DFT results

r²SCAN gives Ta4MnS8(10-10) surface (space group No. 194) (outermost layer Ta, subsurface 2 S) a surface energy σ of 1.23 J m⁻². r²SCAN gives epsilon-InAu3(001) surface (outermost layer AuIn, subsurface 2 Au) a surface energy σ of 0.64 J m⁻². r²SCAN gives double perovskite OsLa2NaO6(010) surface (outermost layer O, subsurface O) a surface energy σ of 1.26 J m⁻². r²SCAN predicts that SnCaSrN(150) surface (space group No. 63) (outermost layer Sn, subsurface SrCa) has a surface energy σ of 0.61 J m⁻².